Simulation summary

r2SCAN+U run on Li2CoSiO4 [Pna21] finished: nearest-neighbour bond length d(Si–O) = 1.64 Å, nearest-neighbour bond length d(Li–O) = 1.92 Å, nearest-neighbour bond length d(Co–O) = 1.97 Å
r²SCAN run on La3Y13O24 [C2] finished: convex hull distance ΔE_hull = 17 meV/atom, cohesive energy per atom = 7.16 eV per atom, crystallographic density D_x = 5.22 g/cc